Calculated properties

V4SnN2Se (P-6m2); MS2 (remark: doubtful: it includes the strain energy of another functional's geometry); formation energy from the elements: -0.7 eV atom⁻¹
KRb3Li2Bi2 (Pm); DFT-PBEsol; formation energy from the elements: -0.4 eV atom⁻¹
Sc6YBiO12 (R-3); DFT-PBEsol; formation energy from the elements: -3.2 eV atom⁻¹
InCu4Sn (F-43m); PET-MAD-S 1.6 (machine-learned potential); formation energy from the elements: 0.1 eV atom⁻¹